| formula | case | functional | result |
|---|---|---|---|
| first transition state in the aqueous cleavage of the Zr-O bond of ZrF3-OSi(OH)3 (a cluster model of a silicate of Zr) by HF | 3 further explicit waters, etchant at 1 mol/L, a path on which the metal first binds the new group; at this point: Zr-F forms and H transfer | B3LYP-D4/C-PCM | Zr–O_LG distance (LG: leaving group) 2.028 Å; magnitude of the imaginary wavenumber 69 cm-1; Zr···F distance for the bond being formed 2.922 Å; forming bond–leaving group bond angle 70 ° |
| the third transition state in the aqueous cleavage of the Zr-O bond of Zr(OH)2F-OZr(OH)3 (a cluster model of ZrO2) by H2O2 (keeping its O-O bond) | 3 further explicit waters, etchant at 1 mol/L, a path on which the metal first binds the new group; at this point: H transfer | B3LYP-D4/C-PCM | Zr–O_LG distance (LG: leaving group) 1.993 Å; magnitude of the imaginary wavenumber 647 cm-1 |
| second transition state in the aqueous cleavage of the Zr-O bond of Zr(OSiH3)2(OH)-OSiH3 (a cluster model of a silicate of Zr) by HF2⁻ | 3 further explicit waters, etchant at 1 mol/L, a path on which the metal first binds the new group; at this point: Zr-F forms and Zr-O breaks | B3LYP-D4/C-PCM | Zr–O_LG distance (LG: leaving group) 2.039 Å; magnitude of the imaginary wavenumber 117 cm-1; Zr···F distance for the bond being formed 2.650 Å; forming bond–leaving group bond angle 78 ° |
| the second transition state in the aqueous cleavage of the Zr-O bond of Zr(OSiH3)2(OH)-OSiH3 (a cluster model of a silicate of Zr) by H3PO4 | 3 further explicit waters, etchant at 1 mol/L, a path on which the metal first binds the new group; at this point: H transfer | B3LYP-D4/C-PCM | Zr–O_LG distance (LG: leaving group) 2.246 Å; magnitude of the imaginary wavenumber 752 cm-1 |
| intermediate state in Zr-O bond cleavage by H<sub>3</sub>PO<sub>4</sub>(aq) in ZrO<sub>2</sub> modeled as the cluster Zr(OH)<sub>3</sub>-OZr(OH)<sub>3</sub> | 6 further explicit waters, etchant at 1 mol/L, a path on which the metal first binds the new group; at this point: with the bond whole and a new group other than water on the metal | B3LYP-D4/C-PCM | Zr–O_LG distance (LG: leaving group) 2.172 Å |